{"formula": "gas-phase reaction CoCp2 + SiCl(OSiH3)3 → CoCpCl + Si(OSiH3)3(cyclo[CHCHCHCHCH])", "case": "second reactant: a molecular model of a chloride; surface modeled: silica", "xc": "ωB97X-D3(BJ)", "Co-Cl distance (new bond in the first product) [Å]": 2.13, "Co-Cl Mayer bond order (new bond in the first product)": 1.04, "Hirshfeld charge on the Co in the first product [e]": 0.32, "Si-C distance (new bond in the second product) [Å]": 1.87, "Si-C Mayer bond order (new bond in the second product)": 0.98, "Hirshfeld charge on the Si at the reaction site in the second product [e]": 0.56}